First-principles data

With PBEsol at r2SCAN's lattice, we obtain for C on O's site next to Mg on Si's site in alpha-quartz SiO2 (space group P3221) (charge +1, C1 symmetry, local vibrational mode: the only one, mainly a stretch of O-C) (remark: its lab check passed, but had no case like this; may lie within the host's longitudinal optical band) an ω$_{harm}$ (72-site cell, 1 k-point) of 1283 cm^-1.
With rev-vdW-DF2, we obtain for the band of the rock of CH3 bonded to N (mixed with the rock of CH3 bonded to C; the lower in wavenumber of 2 such; 2 modes per cell) at the reacting site after the step Si-H* + Hf(NEtMe)4 → Si-NEtMe* + HfH(NEtMe)3 on H-terminated Si(100)-(2×1) (one H per dimer atom) (computational cell 1.2 nm² in area) (remark: the product may have lower forms) a harmonic freq. (intensity-weighted avg.) of 1091 cm^-1.